Calculated properties

| Compound | Symmetry | Method | Remark | Mean AM spin splitting at the HSE06 level [eV] |
|---|---|---|---|---|
| Co2O(PO4) | C2/c, No. 15 | a study of an altermagnet's splitting in HSE06 (with r²SCAN+U's k-mesh correction) | from a coarse k-mesh | 0.083 |
| MnSeO4 | Cmcm | a study of an altermagnet's splitting in HSE06 (with r²SCAN's k-mesh correction) | - | 0.012 |
| lithium iron oxide LiFeO3 | R3c, No. 161 | a test of r²SCAN+U's magnetic order (no splitting calculated) | - | 0.000 |
| KMnHO | I212121 | a study of an altermagnet's splitting in HSE06 (with r²SCAN+rVV10's k-mesh correction) | - | 0.074 |
| thortveitite-type Mn2P2O7 | C2/m | a test of r²SCAN+U's magnetic order (no splitting calculated) | - | 0.000 |
| CaMn2O4 | Fddd | a study of an altermagnet's splitting in HSE06 (with r²SCAN's k-mesh correction) | from a coarse k-mesh | 0.082 |
| cesium zinc cobalt selenide Cs2ZnCo2Se4 | P4_2/nnm, No. 134 | a study of an altermagnet's splitting in HSE06 (with r²SCAN+rVV10's k-mesh correction) | from a coarse k-mesh | 0.075 |
| CuNi2(HPO4)2(OH)2 | P2_1/c, No. 14 | a study of an altermagnet's splitting in HSE06 (with r²SCAN's k-mesh correction) | from a coarse k-mesh | 0.028 |